Calculated properties

Crystal; Symmetry; Case; Theory; Result
MoW4Ta; Cmm2, #35; -; PBEsol; average volume per atom 15.9 Å^3/atom
RbAuC2; P4/mmm; -4.5% uniaxial strain along [001], other dimensions held; r²SCAN; "⟨d_NN⟩ 1.884 Å; min. C–1NN distance 1.215 Å; d_max from C to its first coordination shell 1.215 Å"